(001)-oriented triclinic Cu13Au2 surface [No. 2], 11.0 Å thin film | r²SCAN | mean distance to the nearest neighbour 2.470 Å | distance between the film's outermost nuclei 9.606 Å | shortest distance between two atoms 2.395 Å
(11-20)-oriented hexagonal ordered Ba0.75Sr0.25 surface [No. 187], 6.4 Å thin film | r²SCAN | mean distance to the nearest neighbour 4.337 Å | distance between the film's outermost nuclei 4.767 Å | shortest distance between two atoms 4.263 Å
RuPS [P21/c], (001) surface, 10.8 Å film | GGA-PBEsol | mean distance to the nearest neighbour 2.207 Å | distance between the film's outermost nuclei 8.892 Å | shortest distance between two atoms 2.179 Å
(001)-oriented orthorhombic Zn2Fe surface [No. 63], 10.5 Å thin film | r²SCAN | mean distance to the nearest neighbour 2.557 Å | distance between the film's outermost nuclei 8.888 Å | shortest distance between two atoms 2.448 Å
LaZnGa3 [P21/m], (001) surface, 17.1 Å film | GGA-PBEsol | mean distance to the nearest neighbour 2.628 Å | distance between the film's outermost nuclei 15.57 Å | shortest distance between two atoms 2.432 Å
(100)-oriented tetragonal Ag2NaAsO4 surface [No. 121], 12.3 Å thin film | HSE | mean distance to the nearest neighbour 1.905 Å | distance between the film's outermost nuclei 11.75 Å | shortest distance between two atoms 1.666 Å
Ca3Pd2Au7 [C2/m], (100) surface, 13.5 Å film | r²SCAN | mean distance to the nearest neighbour 2.817 Å | distance between the film's outermost nuclei 11.91 Å | shortest distance between two atoms 2.629 Å
(11-20)-oriented rhombohedral CuAgCo2 surface [No. 166], 6.5 Å thin film | r²SCAN | mean distance to the nearest neighbour 2.445 Å | distance between the film's outermost nuclei 5.868 Å | shortest distance between two atoms 2.307 Å
(010)-oriented monoclinic CoZr2S4 surface [No. 8], 8.9 Å thin film | GGA-PBEsol | mean distance to the nearest neighbour 2.308 Å | distance between the film's outermost nuclei 7.678 Å | shortest distance between two atoms 2.112 Å
(100)-oriented monoclinic Mo8Nb2Hf surface [No. 12], 7.8 Å thin film | r²SCAN | mean distance to the nearest neighbour 2.667 Å | distance between the film's outermost nuclei 6.750 Å | shortest distance between two atoms 2.620 Å
(10-10)-oriented trigonal Ni5Pd surface [No. 164], 4.4 Å thin film | r²SCAN | mean distance to the nearest neighbour 2.394 Å | distance between the film's outermost nuclei 3.422 Å | shortest distance between two atoms 2.351 Å
(100)-oriented orthorhombic MoYO3 surface [No. 62], 11.8 Å thin film | HSE (remark: not the ground state) | mean distance to the nearest neighbour 2.086 Å | distance between the film's outermost nuclei 10.35 Å | shortest distance between two atoms 1.979 Å